{"formula": "Ca4Rh2Ag", "sg": "I4/mmm", "xc": "r²SCAN", "remark": "metallic, and in good metals electrons carry most of the heat", "ratio of bulk to shear moduli (K/G)": 2.20, "vl [km/s]": 4.22, "S-wave velocity VS [km/s]": 2.24, "average sound velocity [km/s]": 2.51, "Debye characteristic temperature [K]": 258, "κph,min [W/(m·K)]": 0.58}
{"formula": "Ca3Cu8Ag", "sg": "R3m", "xc": "r²SCAN", "remark": "metallic, and in good metals electrons carry most of the heat", "ratio of bulk to shear moduli (K/G)": 3.22, "vl [km/s]": 4.27, "S-wave velocity VS [km/s]": 2.00, "average sound velocity [km/s]": 2.25, "Debye characteristic temperature [K]": 266, "κph,min [W/(m·K)]": 0.72}
{"formula": "Sc3V2Si3", "sg": "P63/mcm", "xc": "r²SCAN", "remark": "metallic, and in good metals electrons carry most of the heat", "ratio of bulk to shear moduli (K/G)": 1.14, "vl [km/s]": 7.40, "S-wave velocity VS [km/s]": 4.71, "average sound velocity [km/s]": 5.17, "Debye characteristic temperature [K]": 603, "κph,min [W/(m·K)]": 1.4}
{"formula": "CrXeF6", "sg": "P21/c", "xc": "r²SCAN+U+rVV10", "ratio of bulk to shear moduli (K/G)": 2.01, "vl [km/s]": 2.77, "S-wave velocity VS [km/s]": 1.51, "average sound velocity [km/s]": 1.69, "Debye characteristic temperature [K]": 198, "κph,min [W/(m·K)]": 0.50}
{"formula": "cubic Na3PSe4", "sg": "I-43m", "xc": "r²SCAN", "ratio of bulk to shear moduli (K/G)": 3.64, "vl [km/s]": 3.00, "S-wave velocity VS [km/s]": 1.35, "average sound velocity [km/s]": 1.52, "Debye characteristic temperature [K]": 156, "κph,min [W/(m·K)]": 0.38}
{"formula": "K4ZnW3O12", "sg": "P-1", "xc": "r²SCAN", "ratio of bulk to shear moduli (K/G)": 2.21, "vl [km/s]": 3.30, "S-wave velocity VS [km/s]": 1.75, "average sound velocity [km/s]": 1.96, "Debye characteristic temperature [K]": 224, "κph,min [W/(m·K)]": 0.56}
{"formula": "LaScGa6", "sg": "P4/mmm", "xc": "r²SCAN", "remark": "metallic, and in good metals electrons carry most of the heat", "ratio of bulk to shear moduli (K/G)": 1.81, "vl [km/s]": 4.38, "S-wave velocity VS [km/s]": 2.47, "average sound velocity [km/s]": 2.75, "Debye characteristic temperature [K]": 304, "κph,min [W/(m·K)]": 0.72}
{"formula": "WCoB", "sg": "Pnma", "xc": "r²SCAN", "remark": "metallic, and in good metals electrons carry most of the heat", "ratio of bulk to shear moduli (K/G)": 1.66, "vl [km/s]": 6.80, "S-wave velocity VS [km/s]": 3.93, "average sound velocity [km/s]": 4.36, "Debye characteristic temperature [K]": 601, "κph,min [W/(m·K)]": 1.7}
{"formula": "α-VO(SO4)", "xc": "r²SCAN+U+rVV10", "ratio of bulk to shear moduli (K/G)": 1.08, "vl [km/s]": 6.26, "S-wave velocity VS [km/s]": 4.03, "average sound velocity [km/s]": 4.43, "Debye characteristic temperature [K]": 593, "κph,min [W/(m·K)]": 1.6}
{"formula": "CaLaCoO4", "sg": "I4mm", "xc": "r²SCAN+U", "ratio of bulk to shear moduli (K/G)": 1.77, "vl [km/s]": 7.11, "S-wave velocity VS [km/s]": 4.03, "average sound velocity [km/s]": 4.48, "Debye characteristic temperature [K]": 581, "κph,min [W/(m·K)]": 1.6}
{"formula": "Sb3Se4", "sg": "C2/m", "xc": "r²SCAN+rVV10", "remark": "metallic, and in good metals electrons carry most of the heat", "ratio of bulk to shear moduli (K/G)": 2.48, "vl [km/s]": 2.86, "S-wave velocity VS [km/s]": 1.46, "average sound velocity [km/s]": 1.64, "Debye characteristic temperature [K]": 162, "κph,min [W/(m·K)]": 0.35}
{"formula": "ScCoBN", "sg": "P4/nmm", "xc": "r²SCAN", "remark": "metallic, and in good metals electrons carry most of the heat", "ratio of bulk to shear moduli (K/G)": 1.81, "vl [km/s]": 8.57, "S-wave velocity VS [km/s]": 4.83, "average sound velocity [km/s]": 5.37, "Debye characteristic temperature [K]": 744, "κph,min [W/(m·K)]": 2.2}
{"formula": "CeAsO3", "sg": "P21/c", "xc": "r²SCAN+U", "ratio of bulk to shear moduli (K/G)": 2.34, "vl [km/s]": 4.93, "S-wave velocity VS [km/s]": 2.57, "average sound velocity [km/s]": 2.88, "Debye characteristic temperature [K]": 352, "κph,min [W/(m·K)]": 0.95}
{"formula": "C7H7NO5U", "sg": "P-1", "xc": "r²SCAN+rVV10", "ratio of bulk to shear moduli (K/G)": 1.72, "vl [km/s]": 3.19, "S-wave velocity VS [km/s]": 1.82, "average sound velocity [km/s]": 2.03, "Debye characteristic temperature [K]": 278, "κph,min [W/(m·K)]": 0.81}
{"formula": "Zr2Ir3Si", "sg": "R-3m", "xc": "r²SCAN", "remark": "metallic, and in good metals electrons carry most of the heat", "ratio of bulk to shear moduli (K/G)": 2.16, "vl [km/s]": 5.39, "S-wave velocity VS [km/s]": 2.88, "average sound velocity [km/s]": 3.22, "Debye characteristic temperature [K]": 379, "κph,min [W/(m·K)]": 0.97}
{"formula": "Sc2FeInC", "sg": "P4/mmm", "xc": "r²SCAN", "remark": "metallic, and in good metals electrons carry most of the heat", "ratio of bulk to shear moduli (K/G)": 1.56, "vl [km/s]": 6.10, "S-wave velocity VS [km/s]": 3.59, "average sound velocity [km/s]": 3.98, "Debye characteristic temperature [K]": 467, "κph,min [W/(m·K)]": 1.1}